Simulation summary

crystal & space group & case & theory & remark & result \\
\hline
Bi1 Br1 Sr4 Te2 & I4/mmm & (100) face, thickness t = 6.6 Å & DFT (r2SCAN) & - & VBM depth below vacuum 3.9 eV \\
Cr2WMoC4 & Pmm2 & Mn substituting for Cr (site 2 of 2), 1 in 8 & DFT (r2SCAN) & - & lattice parameter a 2.735 Å; cell length b 2.815 Å; c lattice constant 9.691 Å; average bond length at the dopant site (6 nearest neighbors) 2.082 Å; lattice volume change on a per-atom basis -0.274 % \\
Ge5Si9C2 & Pm & neutral Si-on-Ge antisite (next to 2 Ge and 2 Si), 32-atom cell, from the pure elements & rev-vdW-DF2 & doubtful: it includes the strain energy of another functional's geometry & formation enthalpy -0.2 eV \\
Hf2 Se5 Sn1 Te1 & Cm & neutral interstitial Sn, 27 atoms/cell & rVV10 & - & N(E) within ~0.4 eV of EF 0.275 states/eV per atom \\
Cu2 Pu1 Si2 & I4/mmm & (100) face, thickness t = 3.9 Å & DFT (r2SCAN) & not the ground state & work function Φ 3.9 eV \\
IrSn4 & Ccce & (010) surface, 11.5 Å film & vdW-DF-cx & - & N(E) within ~0.2 eV of EF 0.474 states/eV per atom \\
SiGe & C2 & As substituting for Ge (site 2 of 3), 1 in 15 & DFT (LDA) & doubtful: it includes the strain energy of another functional's geometry & energy of substitution 0.6 eV \\
Ti5Mn4Cu & P4/mmm & (101) surface, 11.6 Å film & SOGGA & doubtful: it includes the strain energy of another functional's geometry & surface energy σ 2.7 J/m2 \\
Al1 Cu3 La2 & P6₃/mmc & (10-10) face, thickness t = 9.6 Å & vdW-DF2 & - & N(E) within ~0.2 eV of EF 0.788 states/eV per atom \\
Co4 Ir2 Mo1 Ta1 & Amm2 & Cr substitutional on Mo, 1/4 substitution & DFT (PBEsol) & - & energy of substitution 0.6 eV \\
alpha-tellurium dioxide & - & Ca substitutional on Te, 1/8 substitution & DFT (PBEsol) & - & energy of substitution -3.5 eV \\
Fe4 Pt1 Rh1 & P2/m & - & mBEEF & - & net magnetization 2.2 μ_B/atom \\